NiPd (R-3m), initial symmetry R-3m by DFT-PBE → magnetization M 0.51 μB/atom
ordered MgS0.25Se0.25Te0.5 (Pm) by MACE-MPA-0 (machine-learned potential) → E_form -1.08 eV atom⁻¹